Calculations on Mg2Zr (Cmcm) with r2SCAN yield a DOS(EF) of 0.66 per eV per atom.

With r2SCAN, we obtain for LaN2OW (P2_1/c) a DOS(EF) of 0.13 per eV per atom.

With r2SCAN, we obtain for NO3Ti4 (Pm-3m) a DOS(EF) of 0.58 per eV per atom.

With r2SCAN, we obtain for Ti2FeP (P21/m) a DOS(EF) of 0.56 per eV per atom.